First-principles data

| Compound | Space group | Method | Calculated minimum vertical band gap [eV] |
|---|---|---|---|
| ZnGa₂SeS₃ | Cm | HSE | 2.699 |